DFT results

Q: What does CCSD(T)//ωB97X-D3(BJ) give for the gas-phase dissociation AlCl(NMe2) → AlCl + NMe2 (remark: not checked against measurements)?
A: The bond cleavage energy at 0 K is 1.93 eV.

Q: What does CCSD(T)//ωB97X-D3(BJ) give for the gas-phase dissociation SiMe3Cl → SiMe2Cl + CH3 (remark: not checked against measurements)?
A: The bond cleavage energy at 0 K is 3.96 eV.

Task: estimate the r2SCAN-D4//ωB97X-D3(BJ) result for the dissociation of gaseous Ga(SH) into Ga and SH (remark: not checked against measurements).
Answer: bond cleavage energy at 0 K 3.56 eV

Task: estimate the ωB97M-V//ωB97X-D3(BJ) result for Mo(OAc)2(g) dissociating to Mo(OAc)(g) and OAc(g) (remark: not checked against measurements).
Answer: bond cleavage energy at 0 K 5.53 eV

Task: estimate the ωB97M-V//ωB97X-D3(BJ) result for gas-phase WF3Cl fragmenting into WF3 and atomic chlorine (remark: not checked against measurements; a ground state's spin is unsure).
Answer: bond cleavage energy at 0 K 3.89 eV

Q: What does r2SCAN-D4//ωB97X-D3(BJ) give for the gas-phase dissociation HfCl3(NCO) → HfCl2(NCO) + Cl (remark: not checked against measurements)?
A: The bond cleavage energy at 0 K is 5.29 eV.

Task: estimate the CCSD(T)//ωB97X-D3(BJ) result for the gas-phase dissociation As(vinyl)3 → As(vinyl)2 + C2H3 (remark: not checked against measurements).
Answer: bond cleavage energy at 0 K 2.90 eV

Q: What does ωB97M-V//ωB97X-D3(BJ) give for the gas-phase dissociation Cu(nacnac)(NH3) → Cu(NH3) + nacnac (nacnac: N,N'-dimethyl-2,4-pentanediiminato) (remark: not checked against measurements)?
A: The bond cleavage energy at 0 K is 3.73 eV.

Task: estimate the PBE0-D3(BJ)//ωB97X-D3(BJ) result for the gas-phase dissociation W(O)Me2 → W(O)Me + CH3 (remark: not checked against measurements; a ground state's spin is unsure).
Answer: bond cleavage energy at 0 K 3.25 eV

Q: What does B2GP-PLYP-D3(BJ)//ωB97X-D3(BJ) give for the gas-phase dissociation GeMe3(OAc) → GeMe2(OAc) + CH3 (remark: not checked against measurements)?
A: The bond cleavage energy at 0 K is 3.45 eV.

Task: estimate the PBE0-D3(BJ)//ωB97X-D3(BJ) result for the gas-phase dissociation ZnMe(OH) → ZnMe + OH (remark: not checked against measurements).
Answer: bond cleavage energy at 0 K 4.21 eV

Task: estimate the PBE0-D3(BJ)//ωB97X-D3(BJ) result for gas-phase RuFCl3 fragmenting into RuCl3 and atomic fluorine (remark: not checked against measurements; a ground state's spin is unsure).
Answer: bond cleavage energy at 0 K 3.12 eV

Q: What does CCSD(T)//ωB97X-D3(BJ) give for MgBr → Mg + Br (gas phase) (remark: not checked against measurements)?
A: The bond cleavage energy at 0 K is 2.59 eV.

Q: What does PBE0-D3(BJ)//ωB97X-D3(BJ) give for the gas-phase dissociation SOF2 → SOF + F (remark: not checked against measurements)?
A: The bond cleavage energy at 0 K is 3.87 eV.

Task: estimate the ωB97M-V//ωB97X-D3(BJ) result for the gas-phase dissociation SiHMe3 → SiMe3 + H (remark: not checked against measurements).
Answer: bond cleavage energy at 0 K 4.05 eV

Task: estimate the CCSD(T)//ωB97X-D3(BJ) result for gas-phase MnI2 fragmenting into MnI and atomic iodine (remark: not checked against measurements).
Answer: bond cleavage energy at 0 K 3.20 eV

Task: estimate the PBE0-D3(BJ)//ωB97X-D3(BJ) result for the gas-phase dissociation (CF3)2CHOH → CF3CH(O)CF3 + H (parent molecule: hexafluoroisopropanol) (remark: not checked against measurements).
Answer: bond cleavage energy at 0 K 4.46 eV

Q: What does B2GP-PLYP-D3(BJ)//ωB97X-D3(BJ) give for SiCl2(C2H4)(g) dissociating to SiCl2(g) and C2H4(g) (remark: not checked against measurements)?
A: The bond cleavage energy at 0 K is 0.94 eV.

Task: estimate the ωB97M-V//ωB97X-D3(BJ) result for gas-phase WClBr fragmenting into WBr and atomic chlorine (remark: not checked against measurements; a ground state's spin is unsure).
Answer: bond cleavage energy at 0 K 4.55 eV

Q: What does B2GP-PLYP-D3(BJ)//ωB97X-D3(BJ) give for the gas-phase dissociation SiF(SH) → Si(SH) + F (remark: not checked against measurements)?
A: The bond cleavage energy at 0 K is 6.07 eV.

Task: estimate the CCSD(T)//ωB97X-D3(BJ) result for gas-phase YI2 fragmenting into YI and atomic iodine (remark: not checked against measurements).
Answer: bond cleavage energy at 0 K 3.42 eV

Q: What does ωB97M-V//ωB97X-D3(BJ) give for gas-phase CrOBr2 fragmenting into CrOBr and atomic bromine (remark: not checked against measurements)?
A: The bond cleavage energy at 0 K is 2.84 eV.

Task: estimate the B2GP-PLYP-D3(BJ)//ωB97X-D3(BJ) result for the gas-phase dissociation SeO(OH)2 → SeO(OH) + OH (remark: not checked against measurements).
Answer: bond cleavage energy at 0 K 2.80 eV

Q: What does r2SCAN-D4//ωB97X-D3(BJ) give for gas-phase RhCl(NH2) fragmenting into Rh(NH2) and atomic chlorine (remark: not checked against measurements; a ground state's spin is unsure)?
A: The bond cleavage energy at 0 K is 3.59 eV.

Q: What does r2SCAN-D4//ωB97X-D3(BJ) give for MgS → Mg + S (gas phase) (remark: not checked against measurements)?
A: The bond cleavage energy at 0 K is 2.33 eV.

Q: What does r2SCAN-D4//ωB97X-D3(BJ) give for the gas-phase dissociation CHFBr2 → CHBr2 + F (remark: not checked against measurements)?
A: The bond cleavage energy at 0 K is 4.48 eV.

Q: What does PBE0-D3(BJ)//ωB97X-D3(BJ) give for the gas-phase dissociation SnCl(NMe2) → Sn(NMe2) + Cl (remark: not checked against measurements)?
A: The bond cleavage energy at 0 K is 4.11 eV.

Task: estimate the r2SCAN-D4//ωB97X-D3(BJ) result for the gas-phase dissociation HtBu-amd → (CH3)2CNHC(CH3)NC(CH3)3 + CH3 (parent molecule: N,N'-di-tert-butylacetamidine) (remark: not checked against measurements).
Answer: bond cleavage energy at 0 K 3.08 eV

Task: estimate the PBE0-D3(BJ)//ωB97X-D3(BJ) result for the gas-phase dissociation Fe(CO)3(CNMe) → Fe(CO)3 + CNMe (CNMe: methyl isocyanide) (remark: not checked against measurements; a ground state's spin is unsure).
Answer: bond cleavage energy at 0 K 1.64 eV

Q: What does r2SCAN-D4//ωB97X-D3(BJ) give for the gas-phase dissociation BBr3(PMe3) → BBr2(PMe3) + Br (remark: not checked against measurements)?
A: The bond cleavage energy at 0 K is 3.75 eV.

Task: estimate the B2GP-PLYP-D3(BJ)//ωB97X-D3(BJ) result for the gas-phase dissociation Zr(NH2)2(NMe2)2 → Zr(NH2)2(NMe2) + NMe2 (remark: not checked against measurements).
Answer: bond cleavage energy at 0 K 3.82 eV

Q: What does PBE0-D3(BJ)//ωB97X-D3(BJ) give for the gas-phase dissociation RhBr(CO)3 → Rh(CO)3 + Br (remark: not checked against measurements)?
A: The bond cleavage energy at 0 K is 3.18 eV.